| Formula | Space group | Case | Theory | Closest separation of the Zr atom pair [Å] |
|---|---|---|---|---|
| Mo₁₀Nb₅Zr | I4₁/amd | large pair separation | r2SCAN meta-GGA | 5.564 |